DFT results

Ge1 Ru1 Sc2 Si1 (010) (C2/m) (6.1 Å thick layer) was studied in r2SCAN meta-GGA, where its calculated energy band gap equals 0.00 eV.

Hf3 Rh2 Zr1 (110) (P4/mmm) (9.2 Å thick layer) was studied in DFT-LDA, where its calculated energy band gap equals 0.00 eV.

Within HISS, the (10-10) surface of BaThSb2 (R-3m) (9.3 Å film) (remark: doubtful: the cells may differ in a second way, such as a distortion that only some of them made, so their differences needn't come from the stated change) is found to have a calculated energy band gap of 0.00 eV.

Within DFT (PBEsol), Al5 Cu1 Ni2 Ti2 (100) (P4/mbm) (8.7 Å thick layer) is found to have a calculated energy band gap of 0.00 eV.

Ba2 Na1 O6 Ru1 (110) (Fm-3m) (11.6 Å thick layer) was studied in DFT (PBEsol), where its calculated energy band gap equals 0.00 eV.

Within GW (G₀W₀@r2SCAN), an ultrathin sheet of In2 Se1 Te1 (P63mc) (1-layer) is found to have a calculated energy band gap of 2.57 eV.

GeBiSbTe4 (Pm) was studied in GW (G₀W₀@r2SCAN), where its calculated energy band gap equals 0.45 eV. When GeBiSbTe4 (trigonal, R-3m) is measured, the band gap is 0.2 eV.

Fe1 Nb1 Ta4 (C2/m) was studied in DFT (PBEsol), where its calculated energy band gap equals 0.00 eV.

Within DFT (PBEsol), a (001)-oriented film of Sc5 Si2 Te2 (thickness t ≈ 11 Å (ordered-cell indices)) is found to have a calculated energy band gap of 0.00 eV.

Within DFT-LDA, Ga1 Pt2 Si1 (001) (P21/m) (6.2 Å thick layer) is found to have a calculated energy band gap of 0.00 eV.

Pt1 S6 Sn2 (R-3) was studied in r2SCAN+D3(BJ), where its calculated energy band gap equals 1.69 eV.

Mo1 O6 Sr2 Ti1 (P4/mmm) was studied in HSE12s (remark: doubtful: a missing or small moment may come from starting with too little spin, or none), where its calculated energy band gap equals 0.00 eV.